Simulation summary

Q: What does optB88-vdW give for K$_2$AuBr$_2$Cl$_2$ (#65) (remark: doubtful: it includes the strain energy of another functional's geometry)?
A: The enthalpy of mixing ΔH$_{mix}$ from the P4/mmm end members K$_2$AuBr$_4$ and K$_2$AuCl$_4$ is -1.530 meV atom⁻¹.